First-principles data

According to rev-vdW-DF2, adsorbed Al(CH₃)₃ on Ru(0001) with preadsorbed O at 9.8 atoms/nm² (1.02 nm² of surface per periodic cell) (remark: an adsorbed state may be short-lived) has a shortest bond from adsorbate Al to surface Ru of 2.56 Å, a shortest bond from adsorbate C to surface Ru of 2.30 Å and a longest Al-C bond length within the adsorbate of 2.13 Å. According to rev-vdW-DF2, Al(N(CH3)2)(acac) adsorbed on Al/Ru-terminated RuAl(110) (acac: acetylacetonate) has a shortest bond from adsorbate Al to surface Ru of 2.51 Å, a shortest bond from adsorbate Al to surface Al of 2.89 Å, a shortest bond from adsorbate N to surface Ru of 2.25 Å, a longest C-C bond length within the adsorbate of 1.49 Å, a Al-O bond length within the adsorbate of 1.84 Å and a C-O bond length within the adsorbate of 1.30 Å.